First-principles data

Within PET-OMat-S (machine-learned potential), MnCrF6 [R-3] is found to have a volume of 13 Å^3/atom. CuCd2GaTe4 [Pmn2_1] was studied in PET-OMat-S (machine-learned potential), where its volume equals 32 Å^3/atom.